ZrTi2Rh (#63); GGA-PBEsol; average volume per atom 17 Å^3/atom
Mn2Ni3Si3 (Im-3m); r²SCAN; average volume per atom 12 Å^3/atom
Ag2MnSe3S (#4); r2SCAN+rVV10; average volume per atom 22 Å^3/atom
Cu5RuO4 (#10); r²SCAN; average volume per atom 11 Å^3/atom
Ca2PbSnTeSe3 (#8); r2SCAN+rVV10; average volume per atom 29 Å^3/atom
In2HfO5 (#1); r²SCAN; average volume per atom 12 Å^3/atom
Zr2AlSb2 (#116); r2SCAN+rVV10; average volume per atom 25 Å^3/atom
Zn3NiS5 (#36); r2SCAN+rVV10; average volume per atom 18 Å^3/atom
AlTiTaO6 (#150); r²SCAN; average volume per atom 10 Å^3/atom
SrNbWTe5 (#2); r²SCAN; average volume per atom 32 Å^3/atom
AlVO4 (#152); HSE; average volume per atom 17 Å^3/atom
FrAu (#221); r²SCAN; average volume per atom 41 Å^3/atom